{"compound": "alpha-Al2O3", "system": "Sn(Al), total magnetization (μB): 1 for q = 0, 0 for q = -1", "method": "HSE06 hybrid DFT", "remark": "one charge is never the lowest (negative U); such values missed their lab check", "emission FWHM at 0 K for hole capture in charge state -1 [eV]": 0.68}
{"compound": "pristine hexagonal La2O3(0001)", "system": "Cl atom (in Cl4Si2; bonded to Si, and to La of the surface; one of 2 alike) of reacted Si2Cl6 (split into Cl4Si2 (on La and O) and 2 × Cl (on La)), θ = 0.83 nm⁻²", "method": "HSE06 ΔSCF on r2SCAN+rVV10 geometries", "remark": "its lab check passed, but had no case like this; other products may be lower; a little less sure, as it converged slowly", "Cl 2p3/2 core-level binding energy (CLBE, from the surface's pre-adsorption vacuum level, aligned to one measured peak) [eV]": 204.27}
{"compound": "bridged organosilica glass (SiCOH) with 25% CH2 and 75% O bridges (simulated as Si32C16O48H32)", "system": "reaction Si-O + CH3OH → Si-OCH3 + H-O of one molecule with one Si-O bond, for one representative 1.62 Å Si–O bond, attacked Si coordinated by 3 O and 1 C, leaving O by 2 Si, Si–O–Si angle 143°", "method": "PBE0-D3(BJ) on r2SCAN+rVV10 geometries", "remark": "not checked against measurements; the glass is a bond-switching model", "reactant complex energy with respect to the isolated molecule and the empty glass [eV]": -0.54}
{"compound": "F/Si(100)-(2×1) (1 ML, one F per dimer atom)", "system": "Hf atom (bonded to 3 N and 5 C, and to F of the surface) of intact adsorbed HfCp(NMe2)3, θ = 0.85 nm⁻²", "method": "PBEsol ΔSCF on r2SCAN+rVV10 geometries", "remark": "not checked against measurements; partly dissociated, with a bond stretched by over 18%; at best metastable, as a reacted form is lower; less sure for a transition metal in a compound", "Hf 4f7/2 CLS (reference: Hf coordinated to 3 N and 5 C in a free CpHf(NMe2)3 molecule) [eV]": 1.43}